Computed values

LaCu₃PO in P4/nmm, no. 129 / r2SCAN+rVV10 / current spin polarization P (majority minus minority) 0.0 % / root-mean-square band velocity at EF 4.94 10⁵ m/s / minimum plasma energy ħω_p over all directions 0.40 eV / product of bulk resistivity and electron mean free path 23.3 10⁻¹⁶ Ω m² / resistivity–mean free path product along the most favorable axis 15.8 10⁻¹⁶ Ω m² / highest ρλ among the transport axes 538.2 10⁻¹⁶ Ω m²